the Σ3 (552)/(112)[1-10] asymmetric tilt grain boundary in CsCl-type NiAl / PBEsol + Landauer transport (remark: the same calculation in r2SCAN missed its lab check on pure metals' clean boundaries; a lower structure may exist) / ASR (area-specific resistance): 0.711 fΩ m² / electron reflection coefficient R (mean), (552) side incidence: 43.0 % / electron reflection coefficient R (mean), (112) side incidence: 42.6 % / areal Landauer conductance: 0.6025 ×10¹⁵ S/m²